When Li12BiSb3 [Imm2] is calculated with HSE06 (remark: doubtful: it includes the strain energy of another functional's geometry), the formation enthalpy is -0.70 eV atom⁻¹.
We ran r2SCAN+SOC on Ag₃Au₈ [C2/m] (remark: doubtful: it includes the strain energy of another functional's geometry) and found that its formation enthalpy is -0.05 eV atom⁻¹.